cubic KEuIrH₆ (space group F4̄3m) by r2SCAN meta-GGA -> largest phonon frequency in the Brillouin zone 2020 cm^-1, phonon band center 785 cm^-1, Debye temperature Θ$_{D}$ based on the mean phonon frequency ⟨ω⟩ 1506 K, widest phononic band gap 720 cm^-1, vibrational zero-point energy 146.0 meV atom⁻¹, specific isochoric heat capacity c$_{v}$ at T = 298 K 0.284 J/g·K